crystal & case & theory & remark & result \\
\hline
the gas-phase protolysis PtF6 + CH3SH → Pt(CH3S)F5 + HF & - & transition-state theory with Eckart tunneling on PBE0-D3(BJ)//ωB97X-D3(BJ) & the same calculation in ωB97M-V missed its lab check on rates; in ωB97M-V at 300 °C it's limited by collisions, so only an upper bound; one step's saddle wasn't found in DFT; overstated, as the saddle lies below the reactants; strong spin-orbit coupling is left out & log₁₀ of the second-order rate constant (cm³ molecule⁻¹ s⁻¹) in the infinite-pressure limit at 100 °C -9.5; log₁₀ of the second-order rate constant (cm³ molecule⁻¹ s⁻¹) in the infinite-pressure limit at 200 °C -9.4; log₁₀ of the second-order rate constant (cm³ molecule⁻¹ s⁻¹) in the infinite-pressure limit at 300 °C -9.4; log₁₀ of the second-order rate constant (cm³ molecule⁻¹ s⁻¹) in the infinite-pressure limit at 400 °C -9.3 \\
gas-phase reaction WOF$_4$ + CH$_3$CH$_2$OH → WO(CH$_3$CH$_2$O)F$_3$ + HF & - & transition-state theory with Eckart tunneling on CCSD(T)//ωB97X-D3(BJ) & the same calculation in ωB97M-V missed its lab check on rates; overstated, as the saddle lies below the reactants; its basis overbinds saddles with such heavy atoms, so the barrier is probably too low & log₁₀ of the second-order rate constant (cm³ molecule⁻¹ s⁻¹) in the infinite-pressure limit at 100 °C -13.5; log₁₀ of the second-order rate constant (cm³ molecule⁻¹ s⁻¹) in the infinite-pressure limit at 200 °C -13.7; log₁₀ of the second-order rate constant (cm³ molecule⁻¹ s⁻¹) in the infinite-pressure limit at 300 °C -13.9; log₁₀ of the second-order rate constant (cm³ molecule⁻¹ s⁻¹) in the infinite-pressure limit at 400 °C -13.9 \\
addition channel of the gas-phase WOF$_4$ + Si$_2$H$_6$ reaction leading to W(SiH$_3$O)(SiH$_3$)F$_4$ & - & transition-state theory with Eckart tunneling on CCSD(T)//ωB97X-D3(BJ) (ωB97X-V for some structures) & not checked against measurements; may be far slower at low pressure; its basis overbinds saddles with such heavy atoms, so the barrier is probably too low & log₁₀ of the second-order rate constant (cm³ molecule⁻¹ s⁻¹) in the infinite-pressure limit at 100 °C -38.4; log₁₀ of the second-order rate constant (cm³ molecule⁻¹ s⁻¹) in the infinite-pressure limit at 200 °C -33.3; log₁₀ of the second-order rate constant (cm³ molecule⁻¹ s⁻¹) in the infinite-pressure limit at 300 °C -30.0; log₁₀ of the second-order rate constant (cm³ molecule⁻¹ s⁻¹) in the infinite-pressure limit at 400 °C -27.6 \\
gas-phase reaction Al(CH3)3 + Si(OH)3(Si(OH)3) → Al(Si(OH)3)(CH3)2 + Si(OH)3(CH3) & second reactant: a molecular model of an oxygen vacancy, which is an Si-Si bond; surface modeled: silica & transition-state theory with Eckart tunneling on ωB97M-V//ωB97X-D3(BJ) & not checked against measurements; the pair has a much lower bound form, so the molecule may stay on the site instead; another of the model's groups binds in the highest saddle, which may lie too low & log₁₀ of the second-order rate constant (cm³ molecule⁻¹ s⁻¹) in the infinite-pressure limit at 100 °C -21.5; log₁₀ of the second-order rate constant (cm³ molecule⁻¹ s⁻¹) in the infinite-pressure limit at 200 °C -20.6; log₁₀ of the second-order rate constant (cm³ molecule⁻¹ s⁻¹) in the infinite-pressure limit at 300 °C -20.0; log₁₀ of the second-order rate constant (cm³ molecule⁻¹ s⁻¹) in the infinite-pressure limit at 400 °C -19.5 \\
the gas-phase oxygen transfer RuH2(PF3)3 + N2O → RuH2(O)(PF3)3 + N2 & - & transition-state theory with Eckart tunneling on r2SCAN-D4//ωB97X-D3(BJ) & the same calculation in ωB97M-V missed its lab check on rates; needs a change of spin, so may be far slower; a far lower saddle may exist & log10 k (k in cm³ molecule⁻¹ s⁻¹, 100 °C, singlet path, high-pressure limit) -28.6; log10 k (k in cm³ molecule⁻¹ s⁻¹, 200 °C, singlet path, high-pressure limit) -25.3; log10 k (k in cm³ molecule⁻¹ s⁻¹, 300 °C, singlet path, high-pressure limit) -23.1; log10 k (k in cm³ molecule⁻¹ s⁻¹, 400 °C, singlet path, high-pressure limit) -21.6 \\
gas-phase abstraction Co(Me-amd)2 + CH3 → Co(CH3NC(CH3)NCH2)(Me-amd) + CH4 & Me-amd: N,N'-dimethylacetamidinate & transition-state theory with Eckart tunneling on r2SCAN-D4//ωB97X-D3(BJ) & not checked against measurements & log₁₀ of the second-order rate constant (cm³ molecule⁻¹ s⁻¹) in the infinite-pressure limit at 100 °C -15.0; log₁₀ of the second-order rate constant (cm³ molecule⁻¹ s⁻¹) in the infinite-pressure limit at 200 °C -14.8; log₁₀ of the second-order rate constant (cm³ molecule⁻¹ s⁻¹) in the infinite-pressure limit at 300 °C -14.6; log₁₀ of the second-order rate constant (cm³ molecule⁻¹ s⁻¹) in the infinite-pressure limit at 400 °C -14.4 \\
gas-phase ligand exchange Ir(Me-amd)(CO)2 + AlCl3 → IrCl(CO)2 + Al(Me-amd)Cl2 & Me-amd: N,N'-dimethylacetamidinate & transition-state theory with Eckart tunneling on ωB97M-V//ωB97X-D3(BJ) & not checked against measurements; in ωB97M-V at 300 °C it's limited by collisions, so only an upper bound; overstated, as the saddle lies below the reactants; the pair may be trapped as a complex & log₁₀ of the second-order rate constant (cm³ molecule⁻¹ s⁻¹) in the infinite-pressure limit at 100 °C -9.7; log₁₀ of the second-order rate constant (cm³ molecule⁻¹ s⁻¹) in the infinite-pressure limit at 200 °C -9.7; log₁₀ of the second-order rate constant (cm³ molecule⁻¹ s⁻¹) in the infinite-pressure limit at 300 °C -9.7; log₁₀ of the second-order rate constant (cm³ molecule⁻¹ s⁻¹) in the infinite-pressure limit at 400 °C -9.6 \\
metathesis reaction MoOF$_4$ + TiCl$_4$ → MoOClF$_3$ + TiCl$_3$F in the gas phase & - & transition-state theory with Eckart tunneling on PBE0-D3(BJ)//ωB97X-D3(BJ) & not checked against measurements; part of the path wasn't followed, so the barrier may be higher & log₁₀ of the second-order rate constant (cm³ molecule⁻¹ s⁻¹) in the infinite-pressure limit at 100 °C -18.1; log₁₀ of the second-order rate constant (cm³ molecule⁻¹ s⁻¹) in the infinite-pressure limit at 200 °C -17.3; log₁₀ of the second-order rate constant (cm³ molecule⁻¹ s⁻¹) in the infinite-pressure limit at 300 °C -16.8; log₁₀ of the second-order rate constant (cm³ molecule⁻¹ s⁻¹) in the infinite-pressure limit at 400 °C -16.4 \\
the gas-phase ligand exchange Nb(CH3)3Cl2 + BH3 → NbH(CH3)2Cl2 + BH2CH3 & - & transition-state theory with Eckart tunneling on PW6B95-D3(BJ)//ωB97X-D3(BJ) & not checked against measurements; part of the path wasn't followed, so the barrier may be higher & log₁₀ of the second-order rate constant (cm³ molecule⁻¹ s⁻¹) in the infinite-pressure limit at 100 °C -16.1; log₁₀ of the second-order rate constant (cm³ molecule⁻¹ s⁻¹) in the infinite-pressure limit at 200 °C -15.4; log₁₀ of the second-order rate constant (cm³ molecule⁻¹ s⁻¹) in the infinite-pressure limit at 300 °C -14.9; log₁₀ of the second-order rate constant (cm³ molecule⁻¹ s⁻¹) in the infinite-pressure limit at 400 °C -14.5 \\
vapor-phase conversion of IrCl(CO)3 and SiH2I2 into IrI(CO)3 and SiH2ClI by exchange of ligands & - & transition-state theory with Eckart tunneling on PW6B95-D3(BJ)//ωB97X-D3(BJ) & not checked against measurements & log₁₀ of the second-order rate constant (cm³ molecule⁻¹ s⁻¹) in the infinite-pressure limit at 100 °C -22.6; log₁₀ of the second-order rate constant (cm³ molecule⁻¹ s⁻¹) in the infinite-pressure limit at 200 °C -21.1; log₁₀ of the second-order rate constant (cm³ molecule⁻¹ s⁻¹) in the infinite-pressure limit at 300 °C -20.2; log₁₀ of the second-order rate constant (cm³ molecule⁻¹ s⁻¹) in the infinite-pressure limit at 400 °C -19.5 \\
the gas-phase abstraction Mo((CH3)3CN)2Cl2 + SiH3 → Mo((CH3)3CN)2Cl + SiH3Cl & - & transition-state theory with Eckart tunneling on PW6B95-D3(BJ)//ωB97X-D3(BJ) & not checked against measurements; overstated, as the saddle lies below the reactants & log₁₀ of the second-order rate constant (cm³ molecule⁻¹ s⁻¹) in the infinite-pressure limit at 100 °C -9.4; log₁₀ of the second-order rate constant (cm³ molecule⁻¹ s⁻¹) in the infinite-pressure limit at 200 °C -9.6; log₁₀ of the second-order rate constant (cm³ molecule⁻¹ s⁻¹) in the infinite-pressure limit at 300 °C -10.1; log₁₀ of the second-order rate constant (cm³ molecule⁻¹ s⁻¹) in the infinite-pressure limit at 400 °C -10.6 \\
gas-phase reaction SiHCl$_3$ + PH$_3$ → PH$_2$SiCl$_3$ + H$_2$ & - & transition-state theory with Eckart tunneling on CCSD(T)//ωB97X-D3(BJ) & the same calculation in ωB97M-V missed its lab check on rates & log₁₀ of the second-order rate constant (cm³ molecule⁻¹ s⁻¹) in the infinite-pressure limit at 100 °C -46.8; log₁₀ of the second-order rate constant (cm³ molecule⁻¹ s⁻¹) in the infinite-pressure limit at 200 °C -40.1; log₁₀ of the second-order rate constant (cm³ molecule⁻¹ s⁻¹) in the infinite-pressure limit at 300 °C -35.5; log₁₀ of the second-order rate constant (cm³ molecule⁻¹ s⁻¹) in the infinite-pressure limit at 400 °C -32.2 \\
gas-phase abstraction Mo(PhMe)2 + CH3 → Mo(cyclo[C(CH2)CHCHCHCHCH])(PhMe) + CH4 & - & transition-state theory with Eckart tunneling on r2SCAN-D4//ωB97X-D3(BJ) & not checked against measurements & log₁₀ of the second-order rate constant (cm³ molecule⁻¹ s⁻¹) in the infinite-pressure limit at 100 °C -17.2; log₁₀ of the second-order rate constant (cm³ molecule⁻¹ s⁻¹) in the infinite-pressure limit at 200 °C -16.5; log₁₀ of the second-order rate constant (cm³ molecule⁻¹ s⁻¹) in the infinite-pressure limit at 300 °C -16.0; log₁₀ of the second-order rate constant (cm³ molecule⁻¹ s⁻¹) in the infinite-pressure limit at 400 °C -15.5 \\
gas-phase protonolysis WOF$_4$ + HN(CH$_3$)$_2$ → WO(N(CH$_3$)$_2$)F$_3$ + HF & - & transition-state theory with Eckart tunneling on PBE0-D3(BJ)//ωB97X-D3(BJ) & the same calculation in ωB97M-V missed its lab check on rates & log₁₀ of the second-order rate constant (cm³ molecule⁻¹ s⁻¹) in the infinite-pressure limit at 100 °C -17.6; log₁₀ of the second-order rate constant (cm³ molecule⁻¹ s⁻¹) in the infinite-pressure limit at 200 °C -16.8; log₁₀ of the second-order rate constant (cm³ molecule⁻¹ s⁻¹) in the infinite-pressure limit at 300 °C -16.2; log₁₀ of the second-order rate constant (cm³ molecule⁻¹ s⁻¹) in the infinite-pressure limit at 400 °C -15.8 \\
gas-phase abstraction Ni(EtCp)2 + CH3 → Ni(cyclo[C(CH2CH2)CHCHCHCH])(EtCp) + CH4 & - & transition-state theory with Eckart tunneling on r2SCAN-D4//ωB97X-D3(BJ) & not checked against measurements; spin-contaminated & log₁₀ of the second-order rate constant (cm³ molecule⁻¹ s⁻¹) in the infinite-pressure limit at 100 °C -18.6; log₁₀ of the second-order rate constant (cm³ molecule⁻¹ s⁻¹) in the infinite-pressure limit at 200 °C -17.8; log₁₀ of the second-order rate constant (cm³ molecule⁻¹ s⁻¹) in the infinite-pressure limit at 300 °C -17.1; log₁₀ of the second-order rate constant (cm³ molecule⁻¹ s⁻¹) in the infinite-pressure limit at 400 °C -16.6 \\
the gas-phase abstraction Sb(N(CH3)2)3 + CH3 → Sb(CH3NCH2)(N(CH3)2)2 + CH4 & - & transition-state theory with Eckart tunneling on PW6B95-D3(BJ)//ωB97X-D3(BJ) & - & log₁₀ of the second-order rate constant (cm³ molecule⁻¹ s⁻¹) in the infinite-pressure limit at 100 °C -15.5; log₁₀ of the second-order rate constant (cm³ molecule⁻¹ s⁻¹) in the infinite-pressure limit at 200 °C -15.1; log₁₀ of the second-order rate constant (cm³ molecule⁻¹ s⁻¹) in the infinite-pressure limit at 300 °C -14.7; log₁₀ of the second-order rate constant (cm³ molecule⁻¹ s⁻¹) in the infinite-pressure limit at 400 °C -14.4 \\